Simulation summary

Mo in Im-3m, Si randomly substituted for Mo, concentration of 6.0 per 100 host sites, no thermal vibrations, isotropic average by r2SCAN + Kubo-Greenwood on PBEsol geometries (remark: not checked against measurements) => ρ_res 42.7 uOhm cm, ρ_res/c (c = defect concentration) 7.1 μΩ cm per % of sites
Mo2N in I4_1/amd, vacancies created by randomly removing Mo atoms, 9% of Mo sites, equivalent to 6.2 per 100 total lattice sites, no thermal vibrations, isotropic average by PBEsol + Kubo-Greenwood (remark: not checked against measurements; the perfect host distorts too; even the perfect host changes shape in PBEsol, so it may not keep this structure) => ρ_res 139 uOhm cm, ρ_res/c (c = defect concentration) 22 μΩ cm per % of sites
IrAl in Pm-3m, randomly distributed H interstitials, concentration of 6.1 per 100 host sites, no thermal vibrations, isotropic average by r2SCAN + Kubo-Greenwood on PBEsol geometries (remark: not checked against measurements; over 15% unsure, as the sampled cells differ; the extrapolation to zero broadening is over 20% unsure; spin-orbit coupling, which is left out, would probably raise it; a cell changed shape, which a film might not allow; not fully relaxed) => ρ_res 33.9 uOhm cm, ρ_res/c (c = defect concentration) 5.5 μΩ cm per % of sites
Mo3Si in Pm-3n, Mo randomly substituted for Si, 25% of Si sites, equivalent to 6.2 per 100 total lattice sites, no thermal vibrations, isotropic average by PBEsol + Kubo-Greenwood (remark: not checked against measurements) => ρ_res 71.9 uOhm cm, ρ_res/c (c = defect concentration) 12 μΩ cm per % of sites
Ni2Al3 in P-3m1, randomly distributed O interstitials, c = 12.0/100 per lattice site, initialized at the position found in a DFT site search, static ions, averaged over current directions by r2SCAN + Kubo-Greenwood on PBEsol geometries (remark: not checked against measurements; the interstitials may not be on their most stable site; another site could change it twofold or more; many interstitials left their starting site; not fully relaxed) => ρ_res 141 uOhm cm, ρ_res/c (c = defect concentration) 12 μΩ cm per % of sites
TiC in Fm-3m, randomly placed H atoms on C sites, 2.9 per 100 lattice sites, or 6% of the C sites, atoms at rest, averaged over directions by r2SCAN + Kubo-Greenwood on PBEsol geometries (remark: not checked against measurements) => ρ_res 158 uOhm cm, ρ_res/c (c = defect concentration) 55 μΩ cm per % of sites
amorphous phase of Pt2Al3, generated by the melt-quench method, ionic motion neglected by LDA + Kubo-Greenwood on PBEsol geometries (remark: the same calculation in r2SCAN missed its lab check on glasses; a learned potential made the glass) => residual dc resistivity 149 uOhm cm
Al3Sc in Pm-3m, randomly placed Al atoms on Sc sites, 2.9 per 100 lattice sites, or 12% of the Sc sites, atoms at rest, averaged over directions by r2SCAN + Kubo-Greenwood on PBEsol geometries (remark: not checked against measurements) => ρ_res 29.5 uOhm cm, ρ_res/c (c = defect concentration) 10 μΩ cm per % of sites